Simulation summary

Within r²SCAN, monoclinic Hg<sub>2</sub>TlKF<sub>8</sub> (P2/m, no. 10) is found to have a computed least direct gap of 2.43 eV and a computed band gap with spin-orbit coupling of 2.02 eV. Within HSE, orthorhombic VBeCs<sub>2</sub>S<sub>4</sub> (Fddd, no. 70) is found to have a computed least direct gap of 1.83 eV. RbTl2RhBr6 (P21/c) was studied in r2SCAN+rVV10, where its computed least direct gap equals 1.60 eV and its computed band gap with spin-orbit coupling equals 1.53 eV. Within HSE, monoclinic AgIrS<sub>2</sub>O<sub>8</sub> (C2/m, no. 12) is found to have a computed least direct gap of 3.64 eV, a computed band gap with spin-orbit coupling of 3.64 eV and a computed least direct gap with spin-orbit coupling of 3.64 eV.